First-principles data

| formula | symmetry | theory | remark | result | observed |
|---|---|---|---|---|---|
| SrPt₂As₂(1 0 1) surface | P2₁/c | r2SCAN+rVV10 | - | specific surface energy 0.9 J/m² | - |
| MgZn2S3 | Cmc21 | HSE06 | - | phonon thermal conductivity along a at 300 K from the BTE with HSE06 force constants 14.47 W/m-K; b-axis lattice thermal conductivity at 300 K (HSE06, phonon BTE) 15.37 W/m-K; κL along c at 300 K (HSE06, phonon BTE) 16.71 W/m-K; MFP below which phonons contribute 50% of κ_lat at 300 K (HSE06, BTE) 284.4 nm; isotropic average of κl at 300 K in the absence of isotopic disorder (HSE06 Boltzmann transport calculation) 15.97 W/m-K; τ_4ph⁻¹/τ_tot⁻¹ for heat-carrying phonons at T = 300 K (HSE06, Boltzmann equation) 9.4 % | - |
| CdBe₄Te₅ | I4̄m2 | HSE06+D3 | - | calculated bandgap energy 2.3 eV | - |
| Sn2P2S6 | P21/c | r2SCAN+rVV10 | - | mass per unit volume 3.55 g/cm³; formation energy ΔEcp relative to the most competing phases -23 meV atom⁻¹; cohesive energy per atom 3.67 eV/atom | Sn2P2S6 (Pc): density = 3.54 g/cm³ (298 K) |
| TbAl4 | Imma | r²SCAN | - | formation energy -0.4 eV/atom | - |
| Ca2Hf7O16 | R-3 | HSE06 | - | HSE06 BTE lattice thermal conductivity κL in the best-conducting direction at 300 K 4.50 W/m-K | - |
| MoIr3 | P63/mmc | r²SCAN | - | mass per unit volume 19.42 g/cm³; formation energy ΔEcp relative to the most competing phases -68 meV atom⁻¹; cohesive energy per atom 7.11 eV/atom; DOS(EF) 0.53 per eV per atom | - |
| In₂GeS | I4̄2d | G0W0 with the Wannier-Mott model (from r2SCAN) | with the binding by the Wannier-Mott model | calculated optical bandgap at the G0W0/BSE level 0.62 eV; G0W0-BSE energy of the first direct exciton 0.62 eV | - |